First-principles data

According to PBEsol + Landauer transport, Mg at the Σ9 (114)[1-10] symmetric tilt grain boundary in fcc Ir (substituting for Ir, 3.19 solute atoms per nm²) (remark: the same calculation in r2SCAN missed its lab check on pure metals' clean boundaries; a lower structure may exist; may not be converged) has a specific resistance added to the clean boundary's of 0.299 fΩ m², a specific resistance of 0.842 fΩ m², a mean electron reflection probability of 63.5 % and a Landauer conductance per area of 0.7545 ×10¹⁵ S/m².
According to ωB97X-D3(BJ), the gas-phase abstraction CuI + SiCl3 → Cu + SiCl3I has an activation entropy at 298 K and 1 bar (from separated reactants, doublet path) of -158.7 J/(mol K) and a zero-point contribution to the activation enthalpy (from separated reactants, doublet path) of 2.1 kJ/mol.
At the LAK on r2SCAN geometries level, Sn-substituted GaN (P63mc, N-site dopant fraction 1.39%, dopant density 6.1×10²⁰ cm⁻³) (non-SOC calculation, ordered array of neutral impurities, host at its undoped r2SCAN lattice constants) (remark: not checked against measurements) shows a theoretical mean energy of the second-lowest minority-spin impurity band in the gap (above the valence band edge) of 1.80 eV, a theoretical bottom of the second-lowest minority-spin impurity band in the gap (above the valence band edge) of 1.73 eV, a theoretical top of the second-lowest minority-spin impurity band in the gap (above the valence band edge) of 1.86 eV, a filling of the second-lowest minority-spin impurity band in the gap of 50 %, a share on Sn of the second-lowest minority-spin impurity band in the gap of 36 % and a share on Sn's neighbors of the second-lowest minority-spin impurity band in the gap of 24 %.
At the RPBE//rev-vdW-DF2 level, the reaction WF6* + Al* → WF5* + AlF* on W(110) (remark: this method puts whole depositions too far uphill; an adsorbed state has a lower form, perhaps behind a barrier) shows a reaction energy (each species adsorbed separately) of -2.55 eV.
According to HSE06 hybrid DFT, substitutional Mn on the B site in cubic boron nitride (charge state +2, S = 1, approximately Td symmetry) has a net spin on all the B atoms of 0.16 electrons, a net spin on all the Mn atoms of 2.25 electrons and a net spin on all the N atoms of -0.41 electrons.
According to LAK on r2SCAN geometries, an O atom (bonded to 1 Ga and 2 Zn at 1.84 to 1.89 Å) in a-GaZnO (Ga:Zn = 1:2) (quenched structure 7, no defects) (remark: such values missed their lab check; a learned potential made the glass) has a quadrupole coupling C_Q of ¹⁷O of 4.12 MHz.
At the HSE06 hybrid DFT level, a complex of substitutional Ti on the Hf site and substitutional Sr on the Hf site in polar orthorhombic hafnium oxide [Pca2₁] (minimum-energy configuration at every charge state) (remark: not checked against measurements) shows a lowest principal value of the elastic dipole (positive if it expands the crystal) (charge -2, Fermi level at the valence band top) of 11.0 eV, a middle principal value of the elastic dipole (positive if it expands the crystal) (charge -2, Fermi level at the valence band top) of 14.1 eV and a highest principal value of the elastic dipole (positive if it expands the crystal) (charge -2, Fermi level at the valence band top) of 23.9 eV.
According to r2SCAN meta-GGA, substitutional Zr on the Zn site in Mg1 O2 Zn1 [Pmc2₁] (chemically ordered alloy) has a Bader charge of the Zr atom (defect charge +2) of 2.55 e.
At the transition-state theory with Eckart tunneling on PBE0-D3(BJ)//ωB97X-D3(BJ) level, the gas-phase reaction HfCp2Cl2 + Si(OSiH3)3 → HfCp2Cl + SiCl(OSiH3)3 (second reactant: a molecular model of an E′ centre, which is a threefold Si with an unpaired electron; surface modeled: silica) (remark: not checked against measurements; strong spin-orbit coupling is left out) shows a log10 of the rate constant in cm³ molecule⁻¹ s⁻¹ (100 °C, high-pressure limit) of -17.4, a log10 of the rate constant in cm³ molecule⁻¹ s⁻¹ (200 °C, high-pressure limit) of -17.3, a log10 of the rate constant in cm³ molecule⁻¹ s⁻¹ (300 °C, high-pressure limit) of -17.2 and a log10 of the rate constant in cm³ molecule⁻¹ s⁻¹ (400 °C, high-pressure limit) of -17.1.
At the PBEsol ΔSCF on r2SCAN+rVV10 geometries level, a surface O atom (bonded to H, and to O of the adsorbate; 0.2 Å above the adsorbate-free surface's top heavy atom) beside reacted atomic O (turned into HO2 (with OH from the slab, on Ga)) on hydroxylated β-Ga2O3(010), with 5.8 terminal OH and 5.8 bridging OH per nm² (coverage 0.73 per nm²) (remark: its lab check passed, but had no case like this; other products may be lower; less sure, as electrons probably drifted into a level that the hole pulls down) shows a core-level O 1s binding energy (from the vacuum level of the adsorbate-free surface, calibrated to one measured line) of 538.83 eV and a core-level O 1s binding-energy shift (relative to the substrate's own line) of 3.06 eV.
At the B3LYP-D4/C-PCM level, the aqueous cleavage of the Si-Si bond of SiF3-SiH2CH3 (a cluster model of carbon-doped silicon) by F⁻ (3 additional explicit water molecules, 1 M etchant, associative mechanism) (remark: this method missed its lab check) shows a Gibbs energy rise at 25 °C (between the two points that set ωB97M-V's barrier) of 116.1 kJ/mol.
According to r2SCAN meta-GGA, an In atom (bonded to 5 O; to 6 O without the defect; 2.61 Å from the defect) at an O vacancy (charge +2; the missing O was bonded to 3 In and 1 Zn; nearest metals In at 2.3 Å, In at 2.5 Å, In at 2.6 Å, In at 2.8 Å and Zn at 2.9 Å) in a-InZnO (In:Zn = 2:1) (remark: not checked against measurements; a learned potential made the glass; includes a lasting rearrangement of the glass; without the cell's charged background, about 0.2 eV higher per unit of positive charge; with the core hole its sign may differ) has an initial-state In 1s binding-energy shift (relative to its element's mean in the defect-free film) of 0.22 eV and an initial-state In 1s binding-energy shift (relative to the same atom without the defect) of -0.14 eV.
According to HSE06 (partly with r2SCAN force constants) + T-matrix and Boltzmann transport, Ni on Si's site in 4H-SiC [P63mc] (4H polytype, hexagonal (h) Si site, charge -2, 2 unpaired electrons, no free-carrier scattering, averaged over directions) (remark: the same calculation in r2SCAN missed its lab check on dopants that give free carriers; the defect's scattering is probably a little low; leaves out scattering by the defect's spin or reorientation; rough, as it's largely extrapolated to long waves; from a small supercell, whose images affect the defect strongly) has a lattice thermal conductivity at 300 K (1e21 defects/cm³) of 71.8 W/(m K).
According to RPBE//r2SCAN+rVV10, the ligand transfer F* + AlCl(CH3)2 → Cl* + AlF(CH3)2, which hands Cl to a top Zn atom (originally bonded to 5 F; already with 1 Cl in place of as many F) on ZnF₂ (110) (surface unit cell of 1.65 nm²) (remark: r2SCAN+rVV10 missed its lab check on barriers; a higher saddle may lie on the way; a lower path may exist; other bonds change too) has an activation barrier (from the start of the path) of 0.42 eV, a transition-state energy (relative to the separated reactants) of 0.15 eV and a reverse barrier (from the adsorbed products) of 0.05 eV.
According to r2SCAN molecular dynamics, the recoil ejection of RuCl from the surface of initially clean Ru(0001) with 5.3 Cl atoms added per nm² (kick along the outward normal to the group fragment of 1 Ru and 1 Cl as a whole with ligands that it shared with its neighbours, which has 9 Ru-Ru and 2 Cl-Ru bonds to the surface and whose Ru lies 1.96 Å below the highest atom, 0.76 nm² cell at 0 K, one trajectory after a recoil of 9.321 eV) has a gain in potential energy (at 153.76 fs) of 7.42 eV, a gain in potential energy (at 198.42 fs) of 7.90 eV and a gain in potential energy (at 256.47 fs) of 8.05 eV.
At the rev-vdW-DF2 level, the band of the scissor of CH2 bonded to two C (mixed with the antisymmetric deformation of CH3 bonded to C; one mode per cell) at the reacting site before the step O-H* + O-Si(nPr)Cl2* → (O)2Si(nPr)Cl* + HCl (earlier: Si(nPr)Cl3 binds at O-H and loses Cl as HCl) on amorphous SiO₂ surface with 4.1 OH groups per nm² (1.5 nm² supercell) (remark: not checked against measurements; one small patch, and a learned potential made the glass) shows an infrared intensity (per cell, field normal to the surface) of 0.0 km/mol.
According to DD-r2SCAN, a complex of substitutional Sn and substitutional Ga in silicon (Si) (minimum-energy configuration at every charge state) has a lowest principal value of the elastic dipole (positive if it expands the crystal) (charge 0) of 3.7 eV, a middle principal value of the elastic dipole (positive if it expands the crystal) (charge 0) of 11.5 eV and a highest principal value of the elastic dipole (positive if it expands the crystal) (charge 0) of 11.5 eV.
According to harmonic transition-state theory on optB88-vdW//rev-vdW-DF2, the reaction Mo(C6H6)2* → Mo(cyclo[CCHCHCHCHCH])(C6H6)* + H* on Si-terminated tetragonal MoSi2(112) precovered with 19.4 Mo per nm² (1.65 nm² surface supercell) (remark: the same calculation in rev-vdW-DF2 missed its lab check on clean surfaces' barriers; the barrier may be far too high, as the path may not begin at the reactant's lowest pose; the surface itself rearranges; may be too fast, as any rise to the separated fragments isn't counted) has a log10 of the reaction probability per collision from the gas (300 °C) of 0.0.
At the DD-PBE0 on HSE06 geometries level, substitutional W on the Hf site in HZO (HfZrO₄) [Pc] (polar orthorhombic phase, Hf and Zr in alternate (001) planes, charge +1, spin 1/2, about C1 symmetry, nucleus: Zr with 7 O at 2.03 to 2.28 Å, 3.49 Å from the atom with the most spin) (remark: hardly checked against measurements for such a metal; the isotropic part lacks core polarization) shows an axial ⁹¹Zr hyperfine coupling b (A∥ = a + 2b) of -0.36 MHz.
At the transition-state theory on PBEsol level, an isolated Ti adatom at a close-packed step edge of Nb(110) (remark: the same calculation in r2SCAN+rVV10 missed its lab check on barriers; functionals disagree on its spin) shows a rate per path of hopping on the terrace (25 °C) of 4.8e+09 s⁻¹, a rate per path of hopping on the terrace (100 °C) of 1.5e+10 s⁻¹ and a rate per path of hopping on the terrace (250 °C) of 5.8e+10 s⁻¹.
At the PBEsol ΔSCF on r2SCAN+rVV10 geometries level, a surface N atom (bonded to 3 Al, and to Ta of the adsorbate; 0.2 Å above the adsorbate-free surface's top heavy atom) beside reacted Ta(NMe2)5 (split into C8H24N4Ta (on Al and N) and C2H6N (on Al)) on clean AlN(10-10) slab (surface concentration Γ = 0.59 nm⁻²) (remark: its lab check passed, but had no case like this; other products may be lower) shows a core-level N 1s binding energy (from the vacuum level of the adsorbate-free surface, calibrated to one measured line) of 402.31 eV and a core-level N 1s binding-energy shift (relative to the substrate's own line) of 0.96 eV.
According to r2SCAN meta-GGA, a complex of a H interstitial and substitutional Mg in diamond (carbon) (charge -1, Cs symmetry, atom: the defect's Mg, with 1 H and 10 C as neighbours) (remark: may depend on the cell's size and k-points) has an on-site force constant (stiffest axis, with all other atoms held) of 49.3 eV/Å², an on-site force constant (middle axis, with all other atoms held) of 43.6 eV/Å² and an on-site force constant (softest axis, with all other atoms held) of 16.7 eV/Å².
According to HSE06 hybrid DFT, H interstitial near the interface between HfO₂ and Ga-terminated GaAs(001) (0.1 Å into the amorphous HfO2 from interface 2, the lower cation-terminated (001) face of GaAs against HfO2, bonded to 1 O at charge +1, bonded to 1 Ga + 1 Hf at charge -1) (remark: one site in one model; the H stays a proton, with its electrons on the stack's own atoms; this method missed its lab check) has an effective correlation energy U (charge 0) of -0.93 eV.
At the RPBE on r2SCAN geometries level, dissolved Os in Ru2Al3 [I4/mmm] (rich limits set by the pure elements or spontaneous vacancies, ignoring other compounds) (remark: the same calculation in r2SCAN missed its lab check; this route is in doubt) shows an equilibrium activation energy of diffusion by Ru vacancies, from its most stable site (Ru-rich) of 5.15 eV, an equilibrium activation energy of diffusion by Al vacancies, from its most stable site (Ru-rich) of 2.94 eV, an equilibrium activation energy of diffusion by Ru vacancies, from its most stable site (Al-rich) of 3.47 eV and an equilibrium activation energy of diffusion by Al vacancies, from its most stable site (Al-rich) of 6.87 eV.
According to RPBE on r2SCAN+rVV10 geometries, the W/o-HfO₂/W stack in short circuit ((001)-oriented Pca2_1 film, (110)-oriented metal) (8 cation planes thick, bcc W strained to fit the film, abrupt single-domain model, polarization counted from cubic fluorite, with 1 O added for each outermost cation at its top interface, polarized toward the top interface) (remark: not checked against measurements; includes any change in the interface's reconstruction) has an energy change from the stoichiometric interface (relative to O2 at 0 K, uncorrected) of -3.21 eV per O added.
At the r2SCAN meta-GGA level, a Zn atom (bonded to 4 O; 3.43 Å from the defect) at an O vacancy holding one H (charge +1; as H on metal; the missing O was bonded to 3 In; nearest metals In at 2.1 Å, In at 2.3 Å, In at 2.5 Å, In at 3.1 Å and In at 3.2 Å) in amorphous 4:1:1 indium-gallium-zinc oxide (remark: such values missed their lab check; a learned potential made the glass) shows a quadrupole coupling C_Q of ⁶⁷Zn of -26.3 MHz and a field-gradient asymmetry η of 0.16.
According to r2SCAN meta-GGA, an O atom (bonded to 1 In, 1 Ga and 2 Zn; 3.58 Å from the defect) at interstitial H (charge -1; as H on metal; nearest metals In at 1.8 Å, Zn at 2.5 Å, Ga at 2.9 Å, In at 3.1 Å and Ga at 3.1 Å) in a-InGaZnO₄ cooled at a rate of 3 × 10¹² K/s (remark: such values missed their lab check; a learned potential made the glass; usually not the lowest form at this charge; includes a lasting rearrangement of the glass) has a quadrupole coupling C_Q of ¹⁷O of -2.56 MHz and a field-gradient asymmetry η of 0.78.
According to RPBE ΔSCF on r2SCAN+rVV10 geometries, a Br atom (bonded to Hf, and to 3 Co of the surface; one of 2 alike) of intact adsorbed HfBr4 on clean (0001) surface of cobalt (surface concentration Γ = 1.19 nm⁻²) (remark: not checked against measurements) has a core-level Br 3d5/2 binding-energy shift (relative to Br bonded to Hf in gaseous HfBr4, after adding the adsorbate-free surface's work function) of -1.85 eV.
At the r2SCAN meta-GGA level, Sn on N's site in V2N [P-31m] (the lowest of the inequivalent sites) (remark: not checked against measurements) shows a solution energy (against bulk Sn and N2) of 9.21 eV.
According to r2SCAN meta-GGA, Ti substituting for Co at the coincidence interface of Si-terminated CoSi₂(111) with N-terminated WC-type TaN(0001) (0.86 nm² of interface per solute atom, surface cell ratio 7:12, relative rotation 10.9°, residual TaN strain -2.2% / -2.2%) (remark: not checked against measurements; an idealized interface, with no sites tried inside the TaN; a lower structure may exist; the clean interface may be only metastable; the conductor would break within itself first; the fracture surfaces are metastable) has a free-surface segregation energy from its most stable form, off the lattice sites beside an empty Co site, in bulk CoSi2 (negative if bound) (solute on the TaN fracture surface) of -4.03 eV.
According to HSE06 hybrid DFT, an N vacancy near the interface of SiO2 on Si3N4 (model 2) (2.2 Å into the amorphous Si3N4 from interface 2, at a site bonded to 3 Si) (remark: one site in one model; shallow levels aren't counted; the defect moves or rebonds away from this site) has a stable charge with the Fermi level at the VBM of amorphous Si3N4 of 3 e and a stable charge with the Fermi level at the CBM of amorphous Si3N4 of -3 e.
According to LAK on r2SCAN geometries, an O atom (bonded to 3 Ga; 2.84 Å from the defect) at an O vacancy (charge +2; the missing O was bonded to 3 Ga; nearest metals Ga at 2.1 Å, Ga at 2.4 Å, Ga at 3.0 Å, Ga at 3.1 Å and Ga at 3.6 Å) in a-InGaO (In:Ga = 1:5) (remark: such values missed their lab check; a learned potential made the glass; includes a lasting rearrangement of the glass) has a quadrupole coupling C_Q of ¹⁷O of 4.45 MHz.